Computed values

crystal; symmetry; system; theory; remark; result
MoAl; Cmmm; +4.5% uniaxial strain along [100]; GGA-PBEsol; doubtful; "average electron speed at the Fermi level 6.038 10⁵ m/s; E(ε) − E(0) 15.74 meV per atom"
hexagonal HfRe2; P63/mmc, no. 194; ε_biax = +1.5% in the (0001) plane, all other strains zero; SevenNet-l3i5 (machine-learned potential); -; "E(ε) − E(0) 13.11 meV per atom; avg. in-plane stress (+ = tension) 7.749 GPa"
Hf2ZrSiO8; Cm; at 7.5 GPa; HSE06@PBE; -; calculated minimum direct band gap 5.562 eV
W2SSe3; -; sheet, +3% uniaxial strain in its plane, at right angles to a shortest lattice vector; r²SCAN; doubtful; E_vac − E_CBM 3.81 eV